| compound | space group | method | result |
|---|---|---|---|
| Co-Ni-Cu compound Co$_{2}$Ni$_{3}$Cu | P$\bar{3}$m1, No. 164 | r²SCAN | ⟨V$_{Bader}$⟩(Co) 10.6 Å3; ⟨V$_{Bader}$⟩(Ni) 10.9 Å3; ⟨V$_{Bader}$⟩(Cu) 10.7 Å3 |
| Y-Ag-Al compound Y$_{6}$AgAl$_{5}$ | Cmmm, No. 65 | r²SCAN | ⟨V$_{Bader}$⟩(Y) 17.6 Å3; ⟨V$_{Bader}$⟩(Ag) 28.0 Å3; ⟨V$_{Bader}$⟩(Al) 30.0 Å3 |
| aluminum vanadium oxide Al$_{2}$V$_{2}$O$_{7}$ | C2/c, No. 15 | r2SCAN+U | d$_{NN}$(V–O) 1.71 angstrom; d$_{NN}$(Al–O) 1.77 angstrom |
| Cs2NbAtBr5 | Fmm2 | r2SCAN+rVV10 | effective electron mass in the c direction 0.90 m₀; electron effective mass along a 1.2 m₀ |